First-principles data

We ran r2SCAN on near-interfacial V_O defect with one F atom added, a-HfO2 on a-SiO2 (5.5 Å into the a-HfO2 from interface 1) (remark: one site in one model; a lower structure may be missing; not checked against measurements) and found that its energy to release F to an interstitial site 4.7 Å into amorphous HfO2, Fermi level at the VBM of amorphous HfO2 is 2.22 eV and its E_b(F) referenced to F interstitial 4.7 Å inside a-HfO2, bound > 0, E_F = midgap of a-HfO2 is 2.22 eV.